First-principles data

LiBeP [R3m, rhombohedral], bands: hse06, direction: fastest, kelvin: 300, field: 100, length: 50 | ensemble Monte Carlo (on r2SCAN's valleys corrected by HSE06) | maximum electron drift velocity: 1.56 10⁷ cm/s | applied field needed to bring electrons to 90% of their highest drift velocity: 160 kV/cm | electron velocity roll-off from the peak field Ep to 2E_p: 11 % | drift velocity of electrons in an electric field of 100 kV/cm: 1.22 10⁷ cm/s | electron ⟨E⟩ at 100 kV/cm: 0.073 eV | average electron velocity over the first 50 nm at 100 kV/cm: 1.18 10⁷ cm/s
RhTe3 (10-2) surface [P2_1/c, monoclinic] | r2SCAN+rVV10 | valence band maximum below the vacuum level: 4.90 eV